First-principles data

Crystal	Space group	Case	Method	WF [eV]
Ir7Fe	Fm-3m	(1 0 0) facet, terminated by 4 Ir, with FeIr3 beneath	r2SCAN	5.6
ScO	Pmmn	(0 1 0) facet, ScO-terminated, with O beneath	r2SCAN	2.7
PdLaAsO	P4/nmm	(1 0 0) facet, PdLaAsO-terminated, with PdLaAsO beneath	r2SCAN	3.6
V6GeSb	Pm-3	(1 1 1) facet, Ge-terminated, with 3 V beneath	r2SCAN	4.2
InSr5Ge2	I4/mcm	(1 0 1) facet, terminated by a half layer of In, with Sr beneath	r2SCAN	2.9
Sn4CuPtLa2	Amm2	(1 0 0) facet, LaCuSn2-terminated, with LaPtSn2 beneath	r2SCAN	4.0
Al4Ru3Ni	Pmmm	(0 0 1) facet, NiAl-terminated, with Ru beneath	r2SCAN	4.8
Co4Si	I4/m	(110) surface, ending in half a plane of Si over Co	r2SCAN	4.8
Nb3TiS6	P6_322	(10-10) facet, terminated by a half layer of Nb2S4, with TiNb2S4 beneath	r2SCAN	4.4
Pd3B	P6_322	(10-10) facet, Pd2B-terminated, with Pd2B beneath	r2SCAN	4.8
Ni2Ti4O	Fd-3m	(1 1 0) facet, Ni-terminated, with Ti3Ni2O beneath	r2SCAN	4.0
Sn3Zr5	P6_3/mcm	(0001) facet, terminated by 2 Zr, with Zr3Sn3 beneath	r2SCAN	2.9
Pd2YbSi2	I4/mmm	(0 0 1) facet, terminated by a half layer of Si, with Yb beneath	r2SCAN	4.2
AgRhCa4	C2/c	(1 1 -1) facet, Ca-terminated, with Ca beneath	r2SCAN	2.6
MoZr5	C2/m	(2 0 -1) facet, Zr-terminated, with Zr and Zr beneath	r2SCAN	4.0
Y6Si2TeSe3	C2/m	(11-2) surface, ending in Y6Si2TeSe3 over Y6Si2TeSe3	r2SCAN+rVV10	3.2